Calculated properties

Ta6AlGe [Pm-3], neutral C at an interstitial site, 32-atom cell, chemical potentials of the pure elements by OFR2 (remark: doubtful: it includes the strain energy of another functional's geometry) -> formation energy E_f 0.80 eV
Ca2Cu4ZnGe3 [P-4m2], neutral Ge vacancy (5-fold site), 30-atom cell, from the pure elements by DFT (PBEsol) -> formation energy E_f 1.98 eV
In3Al3P2Sb4 [P1], neutral Al-on-In antisite defect (next to 4 Sb), 24-atom cell, chemical potentials of the pure elements by PET-OMat-S (machine-learned potential) -> formation energy E_f -0.34 eV
Y3Co2Al9 [C2/m], neutral Co-on-Y antisite defect (17-fold site), 28-atom cell, chemical potentials of the pure elements by PET-OMat-S (machine-learned potential) -> formation energy E_f 2.59 eV
LaPdGa5 [P4/mmm], neutral C at an interstitial site, 28-atom cell, chemical potentials of the pure elements by DFT (r2SCAN) -> formation energy E_f 1.12 eV
Nb2WAlC2 [P3m1], neutral Nb-site vacancy (site 4 of 4), 48-atom cell, chemical potentials of the pure elements by hybrid DFT (HSE06) (remark: doubtful: it includes the strain energy of another functional's geometry) -> formation energy E_f 4.77 eV
Ga3AlP2As2 [Fmm2], neutral As-on-P antisite defect, 32-atom cell, chemical potentials of the pure elements by PET-OMat-S (machine-learned potential) -> formation energy E_f 0.20 eV
La2PdAs [Cmcm], neutral As-site vacancy, 32-atom cell, chemical potentials of the pure elements by DFT (PBEsol) -> formation energy E_f 3.54 eV
Mn3Fe3Ge2 [P-6m2], neutral B at an interstitial site, 24-atom cell, chemical potentials of the pure elements by DFT (r2SCAN) -> formation energy E_f 0.19 eV
MgY2GeO6 [R-3], neutral Ge-site vacancy, 40-atom cell, chemical potentials of the pure elements by r²SCAN+rVV10 -> formation energy E_f 11.37 eV
Nb2W3Mo2 [R-3m], neutral W-on-Mo antisite defect, 28-atom cell, chemical potentials of the pure elements by rev-vdW-DF2 (remark: doubtful: it includes the strain energy of another functional's geometry) -> formation energy E_f 0.12 eV
GaAl3N2As2 [Pm], neutral N-site vacancy (next to 4 Al), 32-atom cell, chemical potentials of the pure elements by DFT (PBEsol) -> formation energy E_f 3.50 eV
V4CrFe3 [P4/mmm], neutral Cr-site vacancy, 32-atom cell, chemical potentials of the pure elements by vdW-DF2 (remark: doubtful: it includes the strain energy of another functional's geometry) -> formation energy E_f 2.05 eV
Hf3RhCoCuAl3 [P-6], neutral Cu-on-Hf antisite defect, 27-atom cell, chemical potentials of the pure elements by r²SCAN+SOC (remark: doubtful: it includes the strain energy of another functional's geometry) -> formation energy E_f 2.29 eV
LaSc2Zn [P4/mmm], neutral Zn vacancy, 32-atom cell, from the pure elements by DFT (PBEsol) -> formation energy E_f 1.74 eV
Sr4GeTeI2 [P2/m], neutral Ge-on-I antisite (site 1 of 2), 32-atom cell, from the pure elements by PET-OMat-S (machine-learned potential) -> formation energy E_f 3.13 eV
Sc5As4Se [I4/m], neutral Sc self-interstitial, 30-atom cell, chemical potentials of the pure elements by r²SCAN+SOC (remark: doubtful: it includes the strain energy of another functional's geometry) -> formation energy E_f 4.57 eV
Au2Ag [I41/amd], neutral Au self-interstitial, gold-rich, 24 atoms/cell by DFT (r2SCAN) -> formation energy E_f 3.96 eV
Hf6CN2 [P-31m], neutral N-site vacancy, 27-atom cell, chemical potentials of the pure elements by hybrid DFT (HSE06) (remark: doubtful: it includes the strain energy of another functional's geometry) -> formation energy E_f 4.23 eV
SnSi5CGe5 [Pmm2], neutral Sn vacancy, 48-atom cell, from the pure elements by SOGGA11 (remark: doubtful: it includes the strain energy of another functional's geometry) -> formation energy E_f -0.33 eV
CuGaSiSe4 [I-4], neutral Si-site vacancy, 35-atom cell, chemical potentials of the pure elements by DFT (LDA) (remark: doubtful: it includes the strain energy of another functional's geometry) -> formation energy E_f 2.54 eV
CaLa2CoBi [P4/mmm], neutral Bi interstitial, 30-atom cell, from the pure elements by r²SCAN+rVV10 -> formation energy E_f 1.69 eV
Pt3Ni5GeSi3 [Pm], neutral Pt vacancy (10-fold site), 24-atom cell, from the pure elements by hybrid DFT (HSE06) (remark: doubtful: it includes the strain energy of another functional's geometry) -> formation energy E_f 1.72 eV
Rb2VF4 [I4/mmm], neutral Rb-site vacancy, 28-atom cell, chemical potentials of the pure elements by r²SCAN+rVV10 -> formation energy E_f 2.00 eV
Sr4PtPd5P6 [Immm], neutral P self-interstitial, 32-atom cell, chemical potentials of the pure elements by DFT (PBEsol) -> formation energy E_f 2.37 eV
MgCd3S3Te [Cm], neutral Cd-site vacancy (site 5 of 6), 32-atom cell, chemical potentials of the pure elements by PET-MAD-S 1.6 (machine-learned potential) -> formation energy E_f 3.29 eV
Ti5Ga2C3 [R-3m], neutral Ti-on-Ga antisite, 40-atom cell, from the pure elements by DFT (PBEsol) -> formation energy E_f 1.53 eV
Pd4Zn2GaSn [P4/mmm], neutral Zn-site vacancy (14-fold site), 32-atom cell, chemical potentials of the pure elements by MACE-MPA-0 (machine-learned potential) -> formation energy E_f 0.49 eV
Mg3Y3CuZnGa [P3], neutral Mg-site vacancy, 27-atom cell, chemical potentials of the pure elements by hybrid DFT (HSE06) (remark: doubtful: it includes the strain energy of another functional's geometry) -> formation energy E_f 1.72 eV
Sc4Ru3Co [I4/mmm], neutral H at an interstitial site, 32-atom cell, chemical potentials of the pure elements by DFT (PBEsol) -> formation energy E_f -0.87 eV
Ca2SnBiO6 [R3], neutral Bi-on-Ca antisite defect (site 2 of 2), 30-atom cell, chemical potentials of the pure elements by hybrid DFT (HSE06) (remark: doubtful: it includes the strain energy of another functional's geometry) -> formation energy E_f 3.18 eV
ZrGaAl2 [I4/mmm], neutral Ga-on-Al antisite defect, 36-atom cell, chemical potentials of the pure elements by DFT (PBEsol) -> formation energy E_f -0.08 eV